- substitutional N at the O site in amorphous InGaZnO4 quenched at 270 K/ps, fourfold O site in the pristine host, with Ga at 1.88 Å, In at 2.08 and 2.36 Å, and Zn at 2.28 Å: DD-PBE0 (remark: a learned potential made the glass; not checked against measurements, and a related check on crystals missed; a single hole may be bound too weakly; one site in one model; includes a lasting rearrangement of the glass) effective U parameter (correlation energy) 0.15 eV